Cs4PbMg3F12 (R-3m); r2SCAN meta-GGA; average Bader charge of Cs: 0.92 e; average Bader charge of Pb: 1.60 e; average Bader charge of Mg: 1.78 e; average Bader charge of F: -0.89 e
hexagonal MoTiAs (P-62m, #189); r2SCAN meta-GGA; zz component of the Ti electric-field-gradient tensor in its principal axis system: -3.60 ×10²¹ V/m²; (V_xx − V_yy)/V_zz at the Ti site: 0.75; magnitude of e²qQ/h at the Ti site: 21.5 MHz; highest nuclear quadrupole resonance frequency of titanium: 4.33 MHz; zz component of the Mo electric-field-gradient tensor in its principal axis system: 3.47 ×10²¹ V/m²; (V_xx − V_yy)/V_zz at the Mo site: 0.21
monoclinic Ti7P4 (C2/m, #12); r2SCAN meta-GGA; saturation magnetisation μ_0M_s: 0.028 T; spin polarization of the density of states at the Fermi level: 9 %
tetragonal ScGdSi (I4/mmm, #139); r2SCAN meta-GGA; zz component of the Gd electric-field-gradient tensor in its principal axis system: -4.34 ×10²¹ V/m²; (V_xx − V_yy)/V_zz at the Gd site: 0.00; magnitude of e²qQ/h at the Gd site: 133 MHz; highest nuclear quadrupole resonance frequency of gadolinium: 66.6 MHz; zz component of the Sc electric-field-gradient tensor in its principal axis system: 2.11 ×10²¹ V/m²; (V_xx − V_yy)/V_zz at the Sc site: 0.91
trigonal ordered CdTe0.2S0.8 (P3m1, #156); r2SCAN+rVV10; hole effective mass in the ab plane: 0.49 m_0
orthorhombic Ni9La2Sb (Cmmm, #65); r2SCAN meta-GGA; Fermi-level density of states g(E_F) in the presence of SOC: 0.65 per eV per atom
orthorhombic NpAuTlS3 (Cmcm, #63); r2SCAN meta-GGA; V/N: 26 Å³/atom
CaLa2As2 (P4/mbm); r2SCAN+rVV10; bare plasma frequency ω_pl: 1.65 eV; RMS Fermi velocity: 3.04 ×10⁵ m/s; resistivity–mean free path product (ρλ): 57.7 ×10⁻¹⁶ Ω m²; smallest intraband plasma frequency: 1.50 eV; ħω_p (max): 1.71 eV; ρ_0λ along the best axis: 50.6 ×10⁻¹⁶ Ω m²
monoclinic Ga2Pt4MnMg (C2/m, #12); r2SCAN meta-GGA; normalized volume derivative of the magnetic moment, (V/M)(dM/dV): 0.33; B: 173 GPa
CoAl2Br8 (C2/m); r2SCAN+U+rVV10 shifted to the HSE06 gap; refractive index n_b at 589 nm: 1.83; RI at 589 nm (almost normal to the bc plane): 1.89; refractive index at 589 nm at 3° to the c axis: 1.89
cubic SnGaInZn (F-43m, #216); r2SCAN meta-GGA; Fermi-level density of states g(E_F) in the presence of SOC: 0.42 per eV per atom
tetragonal Au8Ag4Ba (I4/mmm, #139); r2SCAN meta-GGA; L*: 86; a* coordinate in CIELAB color space: -1; b* (CIELAB color): 14; C* value in CIELAB color space: 15